Calculated properties

1. a-InGaZnO₄ (low density, 4.75 g/cc), O atom (bonded to 2 In, 1 Ga and 1 Zn; 3.48 Å from the defect) at interstitial H (charge -1; as H on metal; nearest metals In at 1.9 Å, In at 1.9 Å, Ga at 3.2 Å, Ga at 3.2 Å and Zn at 3.3 Å): r2SCAN meta-GGA (remark: not checked against measurements; a learned potential made the glass; usually not the lowest form at this charge; includes a lasting rearrangement of the glass; without the cell's charged background, about 0.2 eV higher per unit of positive charge; with the core hole its sign may differ) O 1s binding energy shift without final-state effects, relative to the O average in the defect-free film 0.43 eV, ΔE_B(O 1s, initial state) with respect to the same site in the defect-free cell 0.05 eV